Simulation summary

r²SCAN run on PbMgSSe (#25) finished: average electron effective mass = 0.44 m₀
PBE run on KScTi2O6 (Amm2), on the lattice of KScZr2O6 finished: average electron effective mass = 2.32 m₀
LAK run on HfZrGe₂O₈ (#82) finished: average electron effective mass = 1.03 m₀
GLLB-SC run on BiAlO₃ (#160) finished: average electron effective mass = 0.35 m₀